DFT results

| crystal | space group | functional | surface energy [J/m2] |
|---|---|---|---|
| SrAg2Au4 (112) | I4/mmm, tetragonal | DFT (r2SCAN) | 0.85 |